According to RPBE on rescaled rev-vdW-DF2 geometries, Pt in place of one Ru atom 4.4 Å below the Ru(10-11) surface (remark: the same calculation in rev-vdW-DF2 missed its lab check on pure metals) has an E_f(Pt_Ru) with respect to solid Pt and Ru of -0.02 eV.
According to r2SCAN+rVV10 on rescaled rev-vdW-DF2 geometries, Al-terminated Al₃Ta(110) with one Ta atom 4.0 Å below the surface replaced by Rh (remark: the same calculation in rev-vdW-DF2 missed its lab check on pure metals) has an E_f(Rh_Ta) with respect to solid Rh and Ta of -0.27 eV.
At the r2SCAN+rVV10 on rescaled rev-vdW-DF2 geometries level, Mg in place of one Si atom 1.6 Å below the Ni/Si-terminated NiSi(010) surface (axes b < a < c) (remark: the same calculation in rev-vdW-DF2 missed its lab check on pure metals) shows an E_f(Mg_Si) with respect to solid Mg and Si of 0.90 eV and an impurity segregation energy, E(this site) − E(same site type 5.0 Å deep) of 0.07 eV.
According to BEEF-vdW on rescaled rev-vdW-DF2 geometries, Ir in place of one Si atom 2.7 Å below the Si-terminated hexagonal MoSi2(10-11) surface (remark: the same calculation in rev-vdW-DF2 missed its lab check on pure metals) has an E_f(Ir_Si) with respect to solid Ir and Si of 1.22 eV and an impurity segregation energy, E(this site) − E(same site type 4.5 Å deep) of -0.59 eV.